DFT results

RPBE//rev-vdW-DF2 predicts that NH on Ru(10$\bar{1}$1) (remark: the same calculation in rev-vdW-DF2 missed its lab check) has an E$_{f}$ (vs. NH$_{3}$(g), H$_{2}$(g)) of -0.41 eV.
RPBE//rev-vdW-DF2 gives H adatom on Mo(110) precovered with 8.9 Cl atoms per nm² (cell cross-section 1.12 nm^2) (remark: the same calculation in rev-vdW-DF2 missed its lab check on clean surfaces; the layer rearranges into a higher form than its reference, and a lower one may exist) an energy of formation from H$_{2}$(g) of 0.04 eV and an E$_{ads}$ − E$_{ads}$(clean surface), positive if weaker of 0.62 eV.
r2SCAN meta-GGA predicts that a neutral Ru vacancy in RuTi (Pm-3m) (remark: not checked against measurements) has a formation energy referenced to bulk Ru of 2.89 eV.
HSE06 hybrid DFT predicts that interstitial F in amorphous InGaZnO4 (mean over 3 sites with 1 In + 2 Zn around the defect's anion, Fermi level at the conduction band minimum, against ½F2) (remark: a learned potential made the glass; not checked against measurements) has a defect formation energy E^f[X^q] for q = -1 of -3.17 eV.
rev-vdW-DF2 gives cyclo[CH2CH2CHCHCH] adsorbed on Si-terminated HfSi(210) (axes b < c < a) (remark: this method missed its lab check) an E$_{f}$ (vs. CH$_{4}$(g), H$_{2}$(g)) of 4.58 eV.
RPBE//rev-vdW-DF2 gives cyclo[CH(SiCl)CHCHCHCH] adsorbed on Ni/Si-terminated NiSi(010) (axes b < a < c) (remark: the same calculation in rev-vdW-DF2 missed its lab check) a ΔE$_{form}$ (ref. HCl(g), SiH$_{4}$(g), CH$_{4}$(g), H$_{2}$(g)) of 4.85 eV.
RPBE//rev-vdW-DF2 predicts that adsorbed Hf(HI)(NH)I on Hf/N-terminated HfN(100) (remark: the same calculation in rev-vdW-DF2 missed its lab check; the program warned about an electronic state; some starts fell apart, so it may be short-lived) has a formation energy ΔE$_{f}$ with respect to solid hafnium and gaseous HI, NH$_{3}$ and H$_{2}$ of -2.57 eV.
RPBE//rev-vdW-DF2 predicts that adsorbed CH$_{3}$CH$_{2}$CH$_{2}$ on Al/Ir-terminated IrAl(110) (remark: the same calculation in rev-vdW-DF2 missed its lab check) has an E$_{f}$ (vs. CH$_{4}$(g), H$_{2}$(g)) of 2.58 eV.
rev-vdW-DF2 predicts that c-C(O)CCCHCHCHCHCH/Cu(111) (remark: this method missed its lab check) has an E$_{f}$ [H$_{2}$O(g)/CH$_{4}$(g)/H$_{2}$(g) reference] of 11.60 eV.
DD-PBE0 predicts that interstitial Cl in amorphous In-Ga oxide (In:Ga = 2:1) (at a site where it rests at charge -1 as a chloride ion, with Cl bonded to Ga at 2.51 Å, Fermi level at the conduction band minimum, against ½Cl2) (remark: a learned potential made the glass; not checked against measurements; one site in one model) has a defect formation energy E^f[X^q] for q = -1 of -0.44 eV.
r2SCAN meta-GGA gives interstitial O in amorphous In-Ga-Zn oxide (In:Ga:Zn = 4:2:3) (at a site where it rests at charge 0 as a peroxide ion, with O bonded to In at 2.12 Å, In at 2.20 Å, In at 2.55 Å, and O bonded to Zn at 1.94 Å, In at 2.18 Å, Ga at 2.23 Å, Fermi level at the conduction band minimum, against ½O2) (remark: a learned potential made the glass; not checked against measurements, and a related check on crystals missed; one site in one model) a defect formation energy E^f[X^q] for q = 0 of 0.77 eV.
RPBE//rev-vdW-DF2 gives TiBr(ads) on TiSi$_{2}$(111) (C54 phase, Si termination) with a precoverage of 8.8 Si/nm² (cell cross-section 1.36 nm^2) (remark: the same calculation in rev-vdW-DF2 missed its lab check on clean surfaces) a formation energy with Ti(s), HBr(g) and H$_{2}$(g) as reference states of -2.24 eV and an E$_{ads}$ − E$_{ads}$(clean surface), positive if weaker of 0.00 eV.
optB88-vdW//rev-vdW-DF2 gives Ni(cyclo[CCHCHCHCH])(NO) adsorbed on Al/Ni-terminated NiAl(110) (remark: the same calculation in rev-vdW-DF2 missed its lab check) a ΔE$_{f}$ (vs. Ni(s), CH$_{4}$(g), NH$_{3}$(g), H$_{2}$O(g), H$_{2}$(g)) of 7.86 eV.
HSE06 (relaxed in HSE06) gives O at an interstitial site in a-Ga$_{2}$O$_{3}$ (at a site where it rests at charge 0 as a peroxide ion, with O bonded to Ga at 2.14 Å, Ga at 2.16 Å, and O bonded to Ga at 1.84 Å, Fermi level at the conduction band minimum, against ½O2) (remark: a learned potential made the glass; not checked against measurements, and a related check on crystals missed; one site in one model) a defect formation energy E^f[X^q] for q = 0 of 0.53 eV, a defect formation energy E^f[X^q] for q = -1 of -0.69 eV and a defect formation energy E^f[X^q] for q = -2 of -2.91 eV.
optB88-vdW//rev-vdW-DF2 predicts that a single Rh atom adsorbed on Rh(111) with 7.9 preadsorbed O atoms per nm² (cell cross-section 1.01 nm^2) (remark: the same calculation in rev-vdW-DF2 missed its lab check on clean surfaces; the layer rearranges into a higher form than its reference, and a lower one may exist; the search may have missed a lower arrangement of the layer) has a formation energy referenced to solid Rh of 1.58 eV and an E$_{ads}$ − E$_{ads}$(clean surface), positive if weaker of 0.11 eV.
r2SCAN meta-GGA gives oxygen vacancy (V_O) close to the interface between amorphous Al$_{2}$O$_{3}$ and amorphous SiO$_{2}$ (distance to interface 2 = 3.0 Å, in a-SiO$_{2}$, Si coordination number 2, E$_{F}$ − E$_{VBM}$(a-Al$_{2}$O$_{3}$) = 0, μ from the O$_{2}$ molecule) (remark: one site in one model; not checked against measurements) an E^f (q = +1) of 4.33 eV and an E^f (q = 0) of 5.57 eV.